First-principles data

| Compound | Theory | Remark | Result |
|---|---|---|---|
| single Nb adatom on the Pt(100) surface | transition-state theory on RPBE with r2SCAN+rVV10's prefactor | the same calculation in r2SCAN+rVV10 missed its lab check on barriers; the adatom is metastable, as it's lower once it enters or rearranges the surface; the prefactor is assumed, and may be tenfold off; only a scale, as the barrier is under 3 kT | surface exchange rate per path for the adatom at 400 °C 2.2e+11 s⁻¹ |
| single Sb adatom on the Rh(110) surface | transition-state theory on PBEsol | the same calculation in r2SCAN+rVV10 missed its lab check on barriers; the prefactor is assumed, and may be tenfold off | surface exchange rate per path for the adatom at 25 °C 5.3e-08 s⁻¹; surface exchange rate per path for the adatom at 100 °C 0.00044 s⁻¹; surface exchange rate per path for the adatom at 250 °C 13 s⁻¹; surface exchange rate per path for the adatom at 400 °C 3900 s⁻¹ |
| single W adatom on Cu(111) with Ni in a quarter of its top layer | transition-state theory on r2SCAN+rVV10 | not checked against measurements; the added element's arrangement is assumed; the prefactor is assumed, and may be tenfold off | surface exchange rate per path for the adatom at 25 °C 5.3e-05 s⁻¹; surface exchange rate per path for the adatom at 100 °C 0.11 s⁻¹; surface exchange rate per path for the adatom at 250 °C 660 s⁻¹; surface exchange rate per path for the adatom at 400 °C 83000 s⁻¹ |
| isolated Ni adatom on strained Al(111) (in-plane ε_xx = ε_yy = −3%) | transition-state theory on PBEsol with r2SCAN+rVV10's prefactor | not checked against measurements; the prefactor is assumed, and may be tenfold off | surface exchange rate per path for the adatom at 25 °C 32000 s⁻¹; surface exchange rate per path for the adatom at 100 °C 1.3e+06 s⁻¹; surface exchange rate per path for the adatom at 250 °C 8.7e+07 s⁻¹; surface exchange rate per path for the adatom at 400 °C 8.9e+08 s⁻¹ |
| single Si adatom on the Mo(211) surface | transition-state theory on r2SCAN+rVV10 | this method missed its lab check on barriers; the slab's magnetism may be an artefact; the prefactor is assumed, and may be tenfold off | surface exchange rate per path for the adatom at 25 °C 5.8e-18 s⁻¹; surface exchange rate per path for the adatom at 100 °C 5.9e-12 s⁻¹; surface exchange rate per path for the adatom at 250 °C 4.2e-05 s⁻¹; surface exchange rate per path for the adatom at 400 °C 0.26 s⁻¹ |
| isolated Ni_ad on pseudomorphic Ni_2ML/Ru(0001) | transition-state theory on PBEsol | not checked against measurements; it's partly embedded in the top layer; the added element's arrangement is assumed; the prefactor is assumed, and may be tenfold off; only a scale, as the barrier is under 3 kT | surface exchange rate per path for the adatom at 250 °C 1.2e+12 s⁻¹; surface exchange rate per path for the adatom at 400 °C 2.5e+12 s⁻¹ |
| isolated Al adatom on Au(111) under 1.5% biaxial tensile strain | transition-state theory on r2SCAN+rVV10 | not checked against measurements; the adatom is metastable, as it's lower once it enters or rearranges the surface; the prefactor is assumed, and may be tenfold off | surface exchange rate per path for the adatom at 25 °C 9.2e+09 s⁻¹; surface exchange rate per path for the adatom at 100 °C 3.2e+10 s⁻¹; surface exchange rate per path for the adatom at 250 °C 1.4e+11 s⁻¹ |
| single Cu adatom on W(110) with Zn in a quarter of its top layer | transition-state theory on RPBE | not checked against measurements; the added element's arrangement is assumed; the prefactor is assumed, and may be tenfold off | surface exchange rate per path for the adatom at 25 °C 59 s⁻¹; surface exchange rate per path for the adatom at 100 °C 12000 s⁻¹; surface exchange rate per path for the adatom at 250 °C 5.7e+06 s⁻¹; surface exchange rate per path for the adatom at 400 °C 1.8e+08 s⁻¹ |